Computed values

ordered Si2.5Ge0.5C2 [Cm], V_Si^{0} (site 4 of 5), 30-atom host supercell
functional: PBEsol
density of states within about 0.4 eV of the Fermi level: 0.071 states/eV per atom

RuFeCl6 [P-31m], H_i^{0}, 24-atom host supercell
functional: vdW-DF-cx
density of states within about 0.4 eV of the Fermi level: 0.673 states/eV per atom
spin polarisation near the Fermi level: -0.57 %
net spin moment of the cell: 12.85 μB
largest spin moment on one atom: 3.608 μB

AlB2-type niobium diboride [P6/mmm]
functional: SCAN
density of states within about 0.4 eV of the Fermi level: 0.317 states/eV per atom

EuIn2As2 [P63/mmc]
functional: r2SCAN
remark: doubtful
density of states within about 0.4 eV of the Fermi level: 0.328 states/eV per atom
spin polarisation near the Fermi level: 82.35 %

ordered Hf0.8Ti0.2N [R-3m], V_Hf^{0} (site 2 of 2), 30-atom host supercell
functional: MS2
density of states within about 0.4 eV of the Fermi level: 0.244 states/eV per atom

ordered W0.6Mo0.4 [I4/mmm]
functional: r2SCAN
remark: doubtful
density of states within about 0.4 eV of the Fermi level: 0.483 states/eV per atom

zinc blende gallium bismuthide [F-43m], In_Ga, site fraction 1/16
functional: PBEsol+D3
density of states within about 0.4 eV of the Fermi level: 0.107 states/eV per atom

ordered InP0.5Sb0.5 [R3m]
functional: PBE+D3(BJ)
density of states within about 0.4 eV of the Fermi level: 0.081 states/eV per atom

TiVO4 [Cmmm]
functional: PBEsol
density of states within about 0.4 eV of the Fermi level: 0.436 states/eV per atom
spin polarisation near the Fermi level: 90.11 %
largest spin moment on one atom: 0.923 μB

InAlBAs3 [P3m1], O_i^{0}, 24-atom host supercell
functional: PBE
density of states within about 0.4 eV of the Fermi level: 0.070 states/eV per atom

ordered Ag2PbSi0.5Ge0.5S4 [C2]
functional: r2SCAN
density of states within about 0.4 eV of the Fermi level: 0.094 states/eV per atom

γ-MoC [P-6m2], neutral Mo vacancy, 36-atom cell
functional: PBE
density of states within about 0.4 eV of the Fermi level: 0.317 states/eV per atom

SrPbNb2O6 [Fm-3m], Tl substituting for Pb, 1 in 4
functional: rSCAN
density of states within about 0.4 eV of the Fermi level: 0.287 states/eV per atom

Mo [R-3m]
functional: r2SCAN+rVV10
density of states within about 0.4 eV of the Fermi level: 0.587 states/eV per atom

ZrTaB4 [P6/mmm], W substituting for Zr, 1 in 4
functional: LDA
density of states within about 0.4 eV of the Fermi level: 0.281 states/eV per atom

C2As2Te [P-3m1], S_Te, site fraction 1/7
functional: r2SCAN+D3(BJ)
density of states within about 0.4 eV of the Fermi level: 0.236 states/eV per atom

K6CTe [C2/m]
functional: PBE+D3(BJ)
density of states within about 0.4 eV of the Fermi level: 0.615 states/eV per atom

CoNi3Si4 [Pm], Fe_Co, 1 in every 4, with +2% equibiaxial strain parallel to (100) in the ordered crystal's frame
functional: PBEsol
density of states within about 0.4 eV of the Fermi level: 0.321 states/eV per atom

fluorite-type PtGa2 [Fm-3m], Al_Ga, site fraction 1/16
functional: PBEsol
remark: doubtful
density of states within about 0.4 eV of the Fermi level: 0.432 states/eV per atom

Be3CuO4 [Amm2], F_O (next to 4 Be), site fraction 1/16
functional: r2SCAN
remark: doubtful
density of states within about 0.4 eV of the Fermi level: 0.140 states/eV per atom
spin polarisation near the Fermi level: -86.56 %

HfZrNbGeO8 [P222]
functional: revTPSS
remark: doubtful
density of states within about 0.4 eV of the Fermi level: 0.221 states/eV per atom

HfZrN2 [P-6m2], Ti substituting for Zr, 1 in 9
functional: r2SCAN
density of states within about 0.4 eV of the Fermi level: 0.249 states/eV per atom

PtSTe [P-3m1]
functional: r2SCAN+D3(BJ)
density of states within about 0.4 eV of the Fermi level: 0.387 states/eV per atom

ScZr3Si4 [Imm2]
functional: r2SCAN
density of states within about 0.4 eV of the Fermi level: 0.369 states/eV per atom